Computed values

compound	symmetry	system	theory	mean atomic volume [Å³/atom]
ordered Sn0.2Ge0.8	No. 160	+2.4% biaxial strain in the (010) plane	SCAN	26